Computed values

Measurements on undoped CaTiO3 (orthorhombic, Pnma) find a band gap of 3.6 eV. DFT (LDA) predicts that Se(O) (4-fold site) in CaTiO₃ (Imma) (1 out of 24) has a theoretical largest gap near E_F of 1.440 eV and a theoretical occupied-unoccupied gap of 1.440 eV.

RS-DDH predicts that Cd substituting for Na in CsNa2TaS4 (I-42m) (1 in 8) has a theoretical largest gap near E_F of 2.688 eV, a theoretical occupied-unoccupied gap of 1.167 eV, a net spin magnetic moment per cell of 1 μ_B and a maximum spin magnetic moment on a single atom of 0.218 μ_B.

HSE06+D3(BJ) gives Ge(P) in PH₄I (P4/nmm) (1 out of 8) a theoretical largest gap near E_F of 4.690 eV, a theoretical occupied-unoccupied gap of 0.000 eV, a net spin magnetic moment per cell of 1 μ_B and a maximum spin magnetic moment on a single atom of 0.092 μ_B.

DFT-HSE06 gives InAl₃P₄ (Cm) a theoretical largest gap near E_F of 2.406 eV and a theoretical occupied-unoccupied gap of 2.406 eV.